Computed values

compound; theory; formation energy referenced to the atom in crystalline Si [eV]; E_mig [eV]
Si migration along O-Si⁴⁺-O at a thick Si(001)/SiO2 interface under +0.7% strain (model A, around site 18, Si-O-Si angles 136° and 129°); PET-MAD (a learned potential); 4.09; 1.05